First-principles data

trigonal Y2Se3 (P-3m1, no. 164) by DFT (PBEsol) => harmonic average of the effective mass of holes over crystal directions 0.258 m0, median of the energy distribution of optical transitions 4.258 eV
monoclinic Sc3InGa2Al4Sb10 (C2, no. 5) by DD-RSH-CAM => computed direct band gap 1.118 eV
CuCdHgGaTe4 (I-4) by DFT (PBEsol) (remark: doubtful: the gap is so narrow that the bands may be crossed or inverted) => computed direct band gap 0.022 eV
tetragonal Cd2Zn3Se5 (I-4m2, no. 119), +3.6% (001) biaxial strain, out-of-plane dimension fixed by RS-DDH => computed band gap 1.63 eV
monoclinic MgCd3Hf4N8 (C2, no. 5) by DFT (PBEsol) => heat of formation -0.99 eV atom⁻¹
rhombohedral PbCrF6 (R-3m, no. 166) by DFT (r2SCAN) => volume 12.7 Å³ per atom
monoclinic Zr8Co4SnSb3 (Cm, no. 8) by DFT (PBEsol) => electronic DOS in a window of about ±0.4 eV centered on the Fermi energy 0.832 states/eV per atom
cubic NbNi7 (Fm-3m, no. 225) by MACE-MPA-0 (machine-learned potential) => bulk elastic modulus 216 GPa